[DFT (LDA)] In4NAs3 (P3m1), at 4.5 GPa: near-Fermi-level density of states (DOS, window half-width ≈ 0.2 eV) = 0.101 states/eV per atom